{"formula": "Sn2LaNbO6", "sg": "C2/m, No. 12", "xc": "GGA-PBE", "mean atomic volume [Å3/atom]": 15.9}
{"formula": "MgInAlO4", "sg": "Imma, No. 74", "case": "-2.25% (001) biaxial strain, out-of-plane dimension fixed", "xc": "PBE+D3(BJ)", "theoretical smallest direct gap [eV]": 2.968}
{"formula": "Cu2ScGaO4", "sg": "P312, No. 149", "xc": "MACE-MPA-0 (machine-learned potential)", "Hill shear modulus [GPa]": 47.19, "aggregate Young's modulus Y (VRH) [GPa]": 126.5, "highest Gamma-point phonon wavenumber of the calculated cell [cm⁻¹]": 702.1, "ΔE vs. P-3m1 order [meV atom⁻¹]": 6.910}
{"formula": "brownmillerite Ba2In2O5", "xc": "GGA-PBEsol", "remark": "doubtful", "directional harmonic mean hole mass ⟨1/m_h*⟩⁻¹ [m_e]": 0.703}
{"formula": "InAlO3", "sg": "R3c, No. 161", "xc": "HSE", "theoretical smallest direct gap [eV]": 3.852}
{"formula": "Ga5P2As3", "sg": "Imm2, No. 44", "case": "under uniaxial strain of -2% in the [010] direction", "xc": "GGA-PBEsol", "cell length a [Å]": 3.943, "b [Å]": 19.30, "unit-cell parameter c [Å]": 5.612, "ρ_calc [g/cc]": 4.942, "mean NN distance [Å]": 2.375, "shortest center-to-vertex distance in the Ga coordination polyhedron [Å]": 2.341}
{"formula": "SnSiO4", "sg": "Pmn21, No. 31", "case": "(100) in-plane biaxial strain of -0.75%", "xc": "rigid-ion Morse (force field)", "mean atomic volume [Å3/atom]": 10.0}
{"formula": "RuO2", "sg": "P42/mnm, No. 136", "case": "under uniaxial strain of +0.5% in the [001] direction", "xc": "GGA-PBE", "density of electronic states g(E) within roughly 0.2 eV on either side of the Fermi level [states/eV per atom]": 0.543}
{"formula": "HfSnS4", "sg": "P2/m", "xc": "HSE", "theoretical E_g [eV]": 0.50}
{"formula": "AlMoNi6", "sg": "P-6m2, No. 187", "case": "P = 2.5 GPa", "xc": "GGA-PBEsol", "cell length a [Å]": 4.985, "unit-cell parameter c [Å]": 4.111, "ρ_calc [g/cc]": 8.916, "mean NN distance [Å]": 2.465, "average of the 12 shortest interatomic distances from the Al site [Å]": 2.508}
{"formula": "Cs2Ge2Cl5Br", "sg": "Cmmm, No. 65", "xc": "DFT-LDA", "directional harmonic mean hole mass ⟨1/m_h*⟩⁻¹ [m_e]": 0.056}
{"formula": "Ti3VNi2Al6", "sg": "P2/m", "xc": "GGA-PBEsol", "formation enthalpy [eV/atom]": -0.43}